First-principles data

Within HSE06, Nb substituting for Si in 4H-CSi in P6₃mc (4H, quasi-cubic Si site, q = 0, S = 1/2, approx. C1 symmetry) (remark: not fully relaxed) is found to have a net spin on all the C atoms of 0.14 electrons, a net spin on all the Nb atoms of 0.70 electrons and a net spin on all the Si atoms of 0.16 electrons.
Within DD-PBE0 on HSE06 geometries, Zn on C's site in C in Fd-3m (charge 0, spin 1, about C2v symmetry) is found to have a net spin on all the C atoms of 1.75 electrons and a net spin on all the Zn atoms of 0.25 electrons.